DFT results

[r2SCAN meta-GGA] V_C near the interface of 4H-SiC with SiO₂ on both polar c-plane faces, 4H-SiC(0001)/SiO₂, Si face, interface 1, 3.8 Å inside the SiC, site coordination 4 Si (remark: one site in one model; the same calculation in HSE06 missed its lab check): trap energy E_T − E_V for the +2/+1 transition, with E_V of 4H-SiC = 0.97 eV, trap energy E_T − E_V for the +1/0 transition, with E_V of 4H-SiC = 1.32 eV, trap energy E_T − E_V for the 0/-1 transition, with E_V of 4H-SiC = 2.09 eV, trap energy E_T − E_V for the -1/-2 transition, with E_V of 4H-SiC = 2.21 eV